Simulation summary

When cubic boron monoarsenide in F-43m is calculated with r²SCAN, the formation energy is -0.1 eV per atom. Measurements on CdTe (F-43m) find a hole mass of 0.66 m_e (zincblende, 77 K). When zinc-blende CdTe in F-43m is calculated with r²SCAN+rVV10, the vertical energy gap from the conduction band edge to the next band up is 3.86 eV, the smallest separation ΔE_min to the next band for near-edge hole states is 0.00 eV, the hole effective mass in the lightest direction is 0.57 mₑ, the maximum eigenvalue of the hole effective-mass tensor is 0.57 mₑ, the splitting between the spin-up and spin-down valence band maxima is 0.00 eV and the separation ΔE between the top valence band and the next lower band at the hole band edge is 0.00 eV. When iron(II) aluminate (FeAl2O4) in I4_1/amd is calculated with r²SCAN+U, the maximum magnetic moment on an individual atom is 3.32 μ_B, the μ_0M_s is 0.00 T and the min(E_non-FM) − EFM is -15 meV per magnetic atom. We ran r²SCAN on IrNiO3 in R3c and found that its ρ is 9.75 g cm⁻³, its E_coh is 4.97 eV per atom and its density of states at the Fermi level is 0.33 per eV per atom. When Pb5NaCs6Br18 (232) in P-1 is calculated with r²SCAN+rVV10, the E_vac − EF is 6.3 eV. We ran r²SCAN on YCuS2 in Pnma and found that its elastic shear modulus is 32 GPa and its modulus of elasticity is 84 GPa. When the (001) surface of SrHfN2 in P4/nmm is calculated with r²SCAN, the r2SCAN energy change on adsorption of CH4 without dissociation is -0.14 eV. We ran a learned potential (on structures that it relaxed and DFT didn't) on Bi5La3O12 in I-43m (ion: O, by: vacancy, directions: 3) and found that its ML-potential V_O diffusion barrier E_mig for transport in all three directions is 1.30 eV. We ran G0W0 from r²SCAN (with r²SCAN's spin-orbit coupling added) on potassium tin trichloride (KSnCl3) in Pnma and found that its computed Eg^dir (G0W0+SOC) is 3.12 eV and its computed Eg,dir − Eg (G0W0+SOC) is 0.00 eV. When NbTaC2 in I4_1/amd is calculated with r²SCAN, the elastic shear modulus is 222 GPa and the modulus of elasticity is 542 GPa. When Mo4SiB4 in P-4m2 is calculated with r²SCAN, the magnetic moment per atom is 0.0 μB/atom. When Ru2Cr2La3SrO12 in P1 is calculated with r²SCAN, the elastic shear modulus is 77 GPa and the modulus of elasticity is 203 GPa.